Within SCAN, CuAl3 in I4/mmm, No. 139 is found to have a theoretical bandgap energy of 0.0 eV.